Calculated properties

Re2PdO8 [C2/c, #15] | G0W0 with the Bethe-Salpeter equation (from r2SCAN) | theoretical G0W0+BSE optical gap: 1.89 eV | lowest direct exciton energy (G0W0+BSE): 1.89 eV | lowest singlet exciton binding energy based on G0W0 quasiparticle energies: 1.39 eV
Sn23O44 [P2/m, #10] | G0W0 with the Wannier-Mott model (from r2SCAN) (remark: estimated for the indirect exciton, with the direct one at 3.06 eV, and with the binding by the Wannier-Mott model) | theoretical G0W0+BSE optical gap: 1.68 eV
HgSi2O5 [P-1, #2] | G0W0 with the Bethe-Salpeter equation (from r2SCAN) | theoretical G0W0+BSE optical gap: 5.28 eV | lowest direct exciton energy (G0W0+BSE): 5.33 eV | theoretical E_b of the optical-gap exciton: 1.54 eV
MgRbCsGeTe4 [C2, #5] | G0W0 with the Bethe-Salpeter equation (from r2SCAN) (remark: estimated for the indirect exciton, with the direct one at 2.15 eV) | theoretical G0W0+BSE optical gap: 1.99 eV
Hf5Ca2O12 [P-1, #2] | G0W0 with the Bethe-Salpeter equation (from r2SCAN) (remark: estimated for the indirect exciton, with the direct one at 6.01 eV) | theoretical G0W0+BSE optical gap: 5.80 eV
Se4S2O6F2 [C2/m, #12] | G0W0 with the Bethe-Salpeter equation (from r2SCAN) | theoretical G0W0+BSE optical gap: 1.85 eV | lowest direct exciton energy (G0W0+BSE): 1.85 eV | theoretical E_b of the optical-gap exciton: 0.74 eV
CaHgTi2O6 [R3] | G0W0 with the Bethe-Salpeter equation (from r2SCAN) | theoretical G0W0+BSE optical gap: 3.12 eV | lowest direct exciton energy (G0W0+BSE): 3.12 eV | theoretical E_b of the optical-gap exciton: 0.21 eV
Ti2SrBaO6 [P4/mmm, #123] | G0W0 with the Bethe-Salpeter equation (from r2SCAN) (remark: estimated for the indirect exciton, with the direct one at 3.44 eV) | theoretical G0W0+BSE optical gap: 3.22 eV [lab value: Ba0.5Sr0.5TiO3 (alloy, Pm-3m): optical gap = 3.2 eV (film, spin-coated at 8000 rpm on Si, annealed at 850 C, Tauc plot from reflectance)]